First-principles data

Crystal  Symmetry  Case  Theory  Remark  Result
tetragonal rutile SnO$_2$  -  chromium incorporated on the tin sublattice, charge 0, spin 1, about D2h symmetry, nucleus: Sn with 6 O at 2.05 to 2.11 Å, 3.68 Å from the atom with the most spin, mean of 4 alike  r²SCAN on HSE06 geometries  the isotropic part lacks core polarization  ¹¹⁹Sn isotropic hyperfine parameter -44.1 MHz; anisotropic part (A∥ − a)/2 of the ¹¹⁹Sn hyperfine interaction -2.12 MHz
amorphous InGaZnO4 (cooled at 3 K/ps)  -  O vacancy holding two H (charge 0)  r2SCAN meta-GGA  not checked against measurements; a learned potential made the glass; with the core hole its sign may differ; some sites include a lasting rearrangement of the glass  initial-state O 1s BE shift (avg. over O within 4 Å of the defect vs. same atoms without it, avg. of 8 sites) 0.00 eV; initial-state O 1s core-level shift (CLS) in binding energy, averaged over O within a 4 Å radius of the defect versus the same atoms in the pristine host, lowest among 8 defect sites -0.13 eV; defect-induced change in the average initial-state 1s binding energy of the same oxygen atoms within 4 Å of the defect (maximum across 8 sites) 0.15 eV; site-to-site 1σ variation in the initial-state O 1s CLS for 8 sites, each an average over O within 4 Å of the defect, relative to the same atoms without the defect 0.10 eV
the gas-phase ligand exchange Zr(CH3)Cl3 + Al(CH3)3 → Zr(CH3)2Cl2 + Al(CH3)2Cl  -  -  collision-limit rate theory on r²SCAN-D4//ωB97X-D3(BJ)  not checked against measurements; no saddle was found, and the real rate may be far lower  upper bound on log10(k$_∞$/cm³ molecule⁻¹ s⁻¹) at 100 °C -12.3; upper bound on log10(k$_∞$/cm³ molecule⁻¹ s⁻¹) at 200 °C -11.5; upper bound on log10(k$_∞$/cm³ molecule⁻¹ s⁻¹) at 300 °C -10.9; upper bound on log10(k$_∞$/cm³ molecule⁻¹ s⁻¹) at 400 °C -10.5
hexagonal NbB$_2$  No. 191  interstitial chlorine diffusion, at the top of the highest barrier on the 3D diffusion pathway, 2 B and 2 Nb neighboring Cl  r2SCAN meta-GGA  the real crystal is probably full of vacancies, unlike this ideal one  d$_{min}$(Cl-B) 1.71 Å; d$_{min}$(Cl-Nb) 2.22 Å; Cl offset from the nearest ideal B position 1.10 Å; jump length of Cl 1.04 Å
hexagonal Ru  No. 194  Ta_Ru-N_i pair, 96-site cell, d$_{pair}$ = 4.29 Å, 1 host neighbor in common, CN(N–Ru) = 6  r2SCAN meta-GGA  -  d$_{min}$(N-Ru) 1.98 Å
ZrN  Fm-3m  under a constant hydrostatic tension of 2 GPa, in tension along [111], other stresses relaxed, stress and strain counted from the hydrostatic state  r2SCAN meta-GGA  past the first instability in r2SCAN  volume strain ε$_V$ in tension at ε = 50% 36.8 %
SiMe3Cl adsorbed on InP(100)-(2×2), ending in P dimers with one H each  -  adsorbed without dissociation, 0.72/nm²  HSE06-D3//r²SCAN+rVV10  not checked against measurements  binding energy to the surface (negative if bound) -0.71 eV
4H-SiC  No. 186  pair made of fluorine incorporated on the carbon sublattice and titanium incorporated on the silicon sublattice, polytype: 4H, defect charge: 0, total spin: 1/2, Si site: hexagonal, C site: quasi-cubic, approx. defect point group: Cs  r²SCAN on HSE06 geometries  -  net spin magnetization summed over all C sites 0.15 electrons; net spin magnetization summed over all F sites 0.06 electrons; net spin magnetization summed over all Si sites 0.30 electrons; net spin magnetization summed over all Ti sites 0.48 electrons
HCOOH on hydroxyl-covered β-Ga$_2$O$_3$(010), terminal OH density 5.8 nm⁻², bridging OH density 5.8 nm⁻²  -  adsorbed without dissociation, 0.73/nm²  r²SCAN+rVV10  partly dissociated, with a bond stretched by over 18%; at best metastable, as a reacted form is lower in r2SCAN+rVV10  shortest bond from adsorbate O to surface Ga 2.12 Å; H-bond distance (shortest), adsorbate O-H donor, H···O acceptor 1.27 Å; maximum change in O–H bond length upon adsorption 0.180 Å; maximum change in C–O bond length upon adsorption -0.082 Å; maximum change in C–H bond length upon adsorption 0.002 Å
reaction 5 MoOCl4(g) + 8 SiH3N(CH3)2(g) → Mo5Si3(s) + 5 SiCl4(g) + 3 CH3NCH2(g) + 5 HCN(g) + 5 CO(g) + 26 H2(g)  -  -  ωB97M-V with measured sublimation enthalpies and rev-vdW-DF2's formation energy of the solid  this method missed its lab check  heat of reaction at 298 K (ΔH) -4.21 eV
amorphous Al$_2$O$_3$ with a surface OH density of 7.2 nm⁻²  -  C atom (in a molecule with no bond to the surface; bonded to 2 H and 2 C) of intact adsorbed (2,4-dimethylpentadienyl)(ethylcyclopentadienyl)ruthenium, at a coverage of 0.90/nm²  HSE06 ΔSCF on r²SCAN+rVV10 geometries  not checked against measurements; one small patch, and a learned potential made the glass; the surface is metastable, as it has a lower form  core-level C 1s binding-energy shift (relative to C bonded to 2 H and 2 C in gaseous Ru(EtCp)(dmpd)) -0.53 eV
ZrO$_2$:Tm (6.25 cat%) in the monoclinic P21/c phase with compensating V_O on 1.56% of sites  -  fully relaxed, single Zr$_{30}$Tm$_2$O$_{63}$ SQS  r2SCAN meta-GGA  not checked against measurements  ε$_∞$ (mean) 4.77
H interstitial near the amorphous SiO$_2$/monolayer MoS$_2$ interface  -  0.4 Å on the monolayer MoS$_2$ side of interface 1, bonded to 1 oxygen at charge +1 but to 1 hydrogen at charge -1  TASK  one site in one model; shallow levels aren't counted; includes a wider rearrangement of the stack; the defect moves or rebonds away from this site; its depth differs with its charge  most stable charge state for E$_F$ at the valence band maximum of monolayer MoS$_2$ 1 e; most stable charge state for E$_F$ at the CBM of single-layer MoS$_2$ -1 e
bixbyite In$_2$O$_3$  No. 206  pair made of titanium incorporated on the indium sublattice and zinc incorporated on the indium sublattice, charge +1, spin 1/2, on the In site with 6 O at a mean 2.19 Å and the In site with 6 O at a mean 2.19 Å, about C1 symmetry, nucleus: In with 6 O at 2.15 to 2.19 Å, 2.16 Å from the atom with the most spin  PBEsol on HSE06 geometries  a lower, rearranged state exists  ¹¹⁵In nuclear quadrupole coupling constant -90.6 MHz; site spin magnetisation (Voronoi-cell integration) -0.007 electrons
Si3N4 on Si(001)  -  interstitial H (charge +1; 0.4 Å into the Si from the interface; nearest its centre are H at 0.0 Å, N at 1.0 Å and Si at 2.3 Å) in a stack  PBEsol on HSE06 geometries  atoms' shifts narrowly missed their lab check; one small model of the interface  initial-state contribution to the defect-induced Si 2p binding-energy shift ΔE$_B$ of an individual atom 2.9 Å from the defect center (algebraically higher of 2 distinct shifts at that distance) 0.41 eV; initial-state N 1s XPS shift produced by the defect at a single atomic site 3.0 Å from its center 0.45 eV; defect-induced Si 2p core-level binding energy shift (initial-state approximation, mean of 2 atoms at 3.2 Å from the defect centre, lower-valued of 2 groups there) 0.30 eV; initial-state contribution to the defect-induced Si 2p binding-energy shift ΔE$_B$ of an individual atom 3.2 Å from the defect center (algebraically higher of 2 distinct shifts at that distance) 0.37 eV; initial-state N 1s XPS shift produced by the defect at a single atomic site 3.3 Å from its center 0.46 eV; initial-state Si 2p XPS shift produced by the defect at a single atomic site 3.4 Å from its center 0.30 eV
α-cristobalite SiO2(101) with 2.4 OSiMe3 and 2.4 OH per nm²  -  one impact of a neutral 25 eV Ar atom, incident along the normal, on a line that passes 1.79 Å from H 0.4 Å above the top and 1.19 Å from H 0.1 Å below the top, slab at 0 K, depths below the host's highest atom, negative above it  r²SCAN molecular dynamics  the total energy wasn't well conserved; one trajectory, not a mean  E$_{kin}$ of the slab at 1.2 fs 0.00 eV; E$_{kin}$ of the slab at 7.1 fs 0.00 eV; E$_{kin}$ of the slab at 13 fs 0.01 eV; E$_{kin}$ of the slab at 19 fs 0.22 eV; E$_{kin}$ of the slab at 25.1 fs 1.10 eV; E$_{kin}$ of the slab at 31.5 fs 2.01 eV
the aqueous cleavage of the Si-O bond of Si(OH)F2-OSiH3 (a cluster model of SiO2) by OH⁻  -  4 further explicit waters, etchant at 1 mol/L, associative path  ωB97M-V/SMD//B3LYP-D4  this method missed its lab check  ΔG‡ component at 25 °C from the electronic energy in vacuum 54.0 kJ mol⁻¹; solvation part of ΔG$_{act}$ (continuum model, T = 25 °C) 14.9 kJ mol⁻¹; ΔZPE term of the free-energy barrier ΔG‡ at 25 °C -5.9 kJ mol⁻¹; thermal correction to ΔH‡ at 25 °C (ZPE not included) -2.6 kJ mol⁻¹; −TΔS‡ at 25 °C 4.0 kJ mol⁻¹
tetragonal (P42/nmc) ZrO2 with Sn on 6.25% of the cation sites  -  clamped to the polar phase's (111) plane at -2% biaxial strain, in its own lowest orientation, one quasi-random Zr30Sn2O64 cell  HSE06 on r²SCAN+rVV10 geometries  not checked against measurements  calculated energy band gap (counting any defect levels) 5.70 eV
MFM capacitor at V = 0 (film: Pca21 Hf$_{0.5}$Zr$_{0.5}$O$_2$ (001), both electrodes: TiN (111) with Ti termination)  -  8 cation planes thick, ordered alloy, rock-salt TiN strained to fit the film, abrupt single-domain model, polarization counted from cubic fluorite, with Ta in place of all the outermost cations and 1/2 O added for each outermost cation at its top interface, polarized toward the top interface  TASK on r²SCAN+rVV10 geometries  not checked against measurements  out-of-plane E-field in the film (negative if depolarizing) 1.7 MV/cm
the reaction NH* + O* → OH* + N* on Si/Ti-terminated Ti5Si3(0001)  -  -  optB88-vdW//rev-vdW-DF2  not checked against measurements; the program warned about an electronic state; an adsorbed atom has sunk below the surface  surface reaction energy ΔE, each adsorbate in its own cell -0.30 eV
vapor-phase conversion of Al(C$_2$H$_5$)$_3$ and SiCl(CH$_3$)$_3$ into Al(C$_2$H$_5$)$_2$Cl and Si(CH$_2$CH$_3$)(CH$_3$)$_3$ by exchange of ligands  -  -  r²SCAN-D4//ωB97X-D3(BJ)  not checked against measurements  enthalpy barrier at 298 K with respect to the free reactants on the singlet potential energy surface 74.9 kJ mol⁻¹
the aqueous oxidation of the Ge-Ge bond of Ge(OGeH3)3-GeH3 (a cluster model of germanium under its native oxide) by peracetic acid  -  3 further explicit waters, etchant at 1 mol/L, multistep oxidation  PBE0-D3(BJ)/SMD//B3LYP-D4  this method missed its lab check  ΔG(separated reactants → reactant complex) at 25 °C 13.3 kJ mol⁻¹; ΔG(separated reactants → intermediate adduct) at 25 °C 37.5 kJ mol⁻¹; relative Gibbs energy of TS2 at 25 °C (forming Ge–O, breaking Ge–Ge and O–O, 2 H transfers, separated reactants = 0) 91.8 kJ mol⁻¹; Gibbs free energy of the product complex relative to the separated reactants at 25 °C -341.3 kJ mol⁻¹
cubic ScAl$_3$  No. 221  Cu randomly substituted for Al, 4% of Al sites, equivalent to 2.9 per 100 total lattice sites  r²SCAN on PBEsol geometries  -  approx. Sc share of PDOS(E$_F$) 70 %; approx. Al share of PDOS(E$_F$) 26 %; approx. Cu share of PDOS(E$_F$) 4 %
Se-doped GaAlAs$_2$ (P-4m2, 1.4×10²¹ cm⁻³, 6.25% of As sites substituted)  -  non-SOC calculation, ordered alloy host at its undoped r2SCAN lattice constants, periodic neutral impurity array  HSE06 on r²SCAN geometries  not checked against measurements  v$_{doped}$/v$_{undoped}$ (band velocity at the Fermi surface, supercell folding corrected) 0.98; Bloch character of the unfolded band at the Fermi energy 95 %; Se band character at E$_F$ 4.4 %; pre-doping band weight on the replaced atom at E$_F$ 2.5 %
tetragonal VAl$_3$  No. 139  pair made of interstitial nitrogen and the vanadium vacancy, TiAl3 prototype, Pearson symbol tI8  LAK + defect scattering theory  not checked against measurements; only the initial slope, as a whole at.% may add far less  direction-averaged residual resistivity per atomic percent in the dilute limit 180 μΩ cm per at.%
vacancy-compensated Ba-doped Pca2₁ Hf$_{0.5}$Zr$_{0.5}$O$_2$, Ba on 3.12% of cation sites and vacancies on 1.56% of O sites  -  epitaxially strained to the (001) plane of the polar phase at 0% biaxial strain, in its own lowest-energy orientation, single Zr$_{16}$Hf$_{15}$BaO$_{63}$ SQS  DFT (PBEsol)  not checked against measurements  smallest pseudocubic lattice constant 5.037 Å; intermediate pseudocubic lattice parameter 5.084 Å; largest pseudocubic lattice parameter 5.262 Å
GaN  -  pair made of aluminum incorporated on the gallium sublattice and interstitial beryllium, charge +2, Cs symmetry, local vibrational mode: the 3rd highest of 10 found about its light atoms  r2SCAN meta-GGA  further local modes may be missing  change in harmonic vibrational frequency upon ¹⁵N labeling of one ¹⁴N located 1.83 Å from the Al of the defect -10.1 cm⁻¹
GaP  -  osmium incorporated on the gallium sublattice, charge +1, atom: P with 1 Os at 2.27 Å and 3 Ga at 2.41 Å, 2.3 Å from the defect  PBEsol ΔSCF on r²SCAN geometries  such values missed their lab check, which had only other elements; one k-point can split like atoms by about 0.3 eV  P 2p binding energy shift with respect to the pristine bulk 0.55 eV
As-doped diamond (Fd-3m) with [As] = 1.4×10²¹ cm⁻³ (0.781 at.% on C sites)  -  periodically repeated neutral dopants, lattice constants fixed at the undoped r2SCAN values, no SOC  TASK on r²SCAN geometries  not checked against measurements  free-electron density normalized to the dopant density (n/N$_{dop}$) 1
HfO$_2$/SiO$_2$ gate stack on Si$_{0.5}$Ge$_{0.5}$(001) biaxially strained to Si  -  mean line of the regular O atoms inside the amorphous SiO2 on the channel's lower face in a stack  r²SCAN ΔSCF on HSE06 geometries  one small model of the interface; the alloy is an ordered stand-in; includes this model's interface dipole  oxygen 1s core-electron binding energy (ref. Si$_{0.5}$Ge$_{0.5}$ VBM, single-line experimental calibration) 532.78 eV
a-InZnO (In:Zn = 1:5)  -  O atom (bonded to 1 In and 3 Zn; 3.15 Å from the defect) at interstitial H (charge -1; as a hydroxyl; nearest metals Zn at 2.3 Å, Zn at 2.5 Å, Zn at 2.5 Å, Zn at 2.5 Å and In at 2.8 Å)  LAK on r²SCAN geometries  such values missed their lab check; a learned potential made the glass; it may ionize in a larger cell; metals trap two of the electrons, and in HSE06 such forms are almost never as stable as charge +1; includes a lasting rearrangement of the glass  ¹⁷O QCC (C_Q) 1.12 MHz
a 5-atom Nb cluster on bare tetragonal W2N(001), of the β-Mo2N type  -  lowest flat-lying form  DFT (PBEsol)  the surface is metastable, as it has a lower form  shortest Nb-Nb bond length in the cluster 2.59 Å; d$_{min}$(N_surf) 2.03 Å; overall charge state of the cluster from Bader charge analysis 1.66 e; total Hirshfeld spin moment of the cluster 0.0 μ_B; adhesion energy of the cluster to the support, without cluster relaxation energy (positive = attractive) 21.37 eV